First-principles data

| crystal | space group | system | theory | remark | result |
|---|---|---|---|---|---|
| InLuOS | Cmme | - | DFT (r2SCAN) | - | D<sub>calc</sub> 7.312 g/cm^3; avg. NN distance r<sub>NN</sub> 2.497 Å; lattice parameter a 5.477 Å; lattice parameter b 5.484 Å; lattice constant c 10.22 Å; average of the 2 shortest interatomic distances from the In site 2.739 Å |
| zinc-blende Si<sub>0.5</sub>Ge<sub>0.5</sub> | - | uniaxially strained by -0.5% along [110] | DFT (r2SCAN) | - | volume per atom 21 Å^3/atom |
| HgGeSb2 | R-3m | - | BEEF-vdW | - | calculated energy band gap 0.0 eV |
| PbZn2HgSe2Te2 | Cm | - | DFT (PBEsol) | - | average electron effective mass 0.39 m_e |
| HfSb<sub>2</sub> | P4/nmm | - | DFT-LDA | - | DOS near E<sub>F</sub> (about ±0.2 eV) 0.381 states/eV per atom |
| ordered PbS<sub>0.5</sub>Se<sub>0.5</sub> | C2/m | -2% biaxial strain parallel to (001) | DFT (r2SCAN) | without LO-TO splitting | highest phonon wavenumber at q = 0 (without LO–TO splitting) 214 cm^-1 |
| Li<sub>3</sub>N | Pm-3m | - | hybrid DFT (HSE06) | - | wavenumber of the lowest-lying optical phonon at the Brillouin zone centre (negative if imaginary) 268.3 cm^-1 |
| Hf4GeSn3 | P-43m | - | DFT (r2SCAN) | - | D<sub>calc</sub> 7.193 g/cm^3; avg. NN distance r<sub>NN</sub> 2.705 Å; lattice parameter a 6.413 Å; average of the 4 shortest interatomic distances from the Hf site 2.780 Å |
| ordered LiAl<sub>0.5</sub>Ga<sub>0.5</sub>I<sub>4</sub> | C2 | uniaxially strained by -1.5% along [001] | SevenNet-l3i5 (machine-learned potential) | - | volume per atom 44 Å^3/atom |
| Zn<sub>2</sub>TiSi | P4/mmm | -2% biaxial strain parallel to (001) | rSCAN | - | volume per atom 14 Å^3/atom |
| ordered Cd<sub>0.25</sub>Mg<sub>0.75</sub>S<sub>0.75</sub>Se<sub>0.25</sub> | Pmm2 | - | r2SCAN0 | - | calculated energy band gap 4.5 eV |
| CuY<sub>2</sub>O<sub>2</sub> | I4/mmm | - | MACE-MPA-0 (machine-learned potential) | - | bulk modulus K 49 GPa |
| Cr<sub>5</sub>Ti | C2/m | -0.8% biaxial strain parallel to (010) | WC | - | volume per atom 12 Å^3/atom |
| PbHgCu<sub>2</sub>S<sub>4</sub> | I-42m | in the Cu<sub>2</sub>HgGeS<sub>4</sub> lattice | PET-OMat-S (machine-learned potential) | - | wavenumber of the lowest-lying optical phonon at the Brillouin zone centre (negative if imaginary) 30.12 cm^-1 |
| ordered CdS<sub>0.5</sub>Te<sub>0.5</sub> | P3m1 | - | Stillinger-Weber (force field) | - | volume per atom 29 Å^3/atom |
| SiGe3S6Se2 | P1 | - | DFT-LDA | doubtful: it includes the strain energy of another functional's geometry | energy of mixing ΔE<sub>mix</sub> (reference states: Si<sub>2</sub>S<sub>3</sub>Se and Ge<sub>2</sub>S<sub>3</sub>Se, both in space group Cm) 2.766 meV per atom |